Calculated properties

Q: What does r2SCAN+SOC give for Zr2Te (Cmcm, #63) (under biaxial strain of -1.5% in the (010) plane)?
A: The electronic DOS in a window of about ±0.2 eV centered on the Fermi energy is 0.566 states/eV per atom.

Task: estimate the mBEEF result for La4Au3Ge (Pmm2, #25).
Answer: electronic DOS in a window of about ±0.2 eV centered on the Fermi energy 0.827 states/eV per atom

Task: estimate the rVV10 result for TaCr4Al3 (P4/mmm, #123).
Answer: electronic DOS in a window of about ±0.2 eV centered on the Fermi energy 0.691 states/eV per atom, spin polarization P close to the Fermi level -7.92 %, maximum spin magnetic moment on a single atom 2.478 μB, MAE (positive for easy axis) 0.387 meV/atom, magnetocrystalline anisotropy energy density (positive for an easy axis) 4.322 MJ/m³ and orbital moment m_orb of the most strongly magnetic element -0.023 μB

Task: estimate the DFT (PBEsol) result for Co2Rh3Al4 (Pmmm, #47).
Answer: electronic DOS in a window of about ±0.2 eV centered on the Fermi energy 0.704 states/eV per atom, spin polarization P close to the Fermi level -50.41 % and maximum spin magnetic moment on a single atom 1.726 μB